Simulation summary

crystal  symmetry  case  functional  remark  result
rock-salt BaO  No. 225  -1.2% (001) biaxial strain  r²SCAN  -  cell volume per atom 21 Å^3/atom
RbCdAsF$_{6}$  No. 149  -  HSE06+BSE  -  binding energy of the first direct exciton 1.953 eV; E$_{X}$ (lowest bright state) 3.721 eV; n(589 nm) with excitonic effects 1.715
Cs$_{2}$PdTe$_{2}$  No. 71  -  GGA-PBEsol  -  minimum optical phonon frequency ω$_{min}$ at the Γ point (imaginary modes negative) 36.55 cm⁻¹; orientationally averaged electronic relative permittivity ε$_{r}$,∞ 7.501; polarization-averaged long-wavelength refractive index 2.739
Cs2LiAlCl6  Fm-3m  +1.5% biaxial strain in the (111) plane  GGA-PBEsol  -  E$_{strain}$ 1.854 meV atom⁻¹; avg. in-plane stress (+ = tension) 0.769 GPa
ordered Cs$_{0.5}$K$_{0.5}$S  No. 44  -  GGA-PBEsol  -  minimum optical phonon frequency ω$_{min}$ at the Γ point (imaginary modes negative) 72.74 cm⁻¹; orientationally averaged electronic relative permittivity ε$_{r}$,∞ 3.114; polarization-averaged long-wavelength refractive index 1.765
NbW$_{3}$CN$_{3}$  No. 187  -  PBEsol+DMFT  -  largest long-lived d-shell local moment in the paramagnetic state 0.000 μB; largest instantaneous d-shell magnetic moment 1.578 μB; mass enhancement m*/m 1.014
AlB2  P6/mmm  -  LDA  -  DOS within ~0.4 eV of E$_{F}$ 0.123 states/eV per atom
Ba$_{2}$Cu$_{2}$Cd$_{2}$S$_{5}$  No. 12  ε_[001] = +2%, uniaxial  GGA-PBEsol  without LO-TO splitting  highest optical phonon frequency at Γ 295 cm⁻¹